DFT results

Formula  System  Functional  Remark  ZPVE correction to the diffusion activation energy [eV]
an extra N atom in amorphous Ta50N32O18  mean over cells  r2SCAN  not checked against measurements; a site's energy may be too low, if the glass itself settled; a most stable site has a host atom moved to another place, and a lower one may have been missed; a cell of the glass isn't fully settled; the settled glass's own saddles weren't calculated, which makes the barrier unsure; an unconverged hop may be higher; exchange with the host's own atoms wasn't searched, and may be easier; a learned potential made the glass  -0.01